Computed values

According to HSE06 ΔSCF on r2SCAN geometries, a defect pair of interstitial N and Zr on the Hf site in monoclinic HfO2 (P21/c, #14) (charge -1, on the O site with 3 Hf at 2.04 to 2.14 Å, atom: N with 1 O at 1.51 Å, 2 Hf at 2.11 to 2.20 Å and 1 Zr at 2.22 Å, part of the defect) (remark: such values missed their lab check) has a N 1s core-level binding energy shift relative to substitutional N on the O site in charge state -1 of 2.12 eV.
At the HSE06 ΔSCF on r2SCAN+rVV10 geometries level, an N atom (in NH; bonded to H, and to C and Si of the surface) of reacted atomic N (turned into CH3N (with CH3 from the slab, on Si)) on CH3-terminated amorphous SiO2 (4.1 Si-CH3 nm⁻²) (adsorbed at a surface density of 0.69 × 10¹⁴ per cm²) (remark: not checked against measurements; one small patch, and a learned potential made the glass; other products may be lower) shows a ΔBE(N 1s) vs. gas-phase NH3 (reference N bonded to 3 H) of -1.32 eV.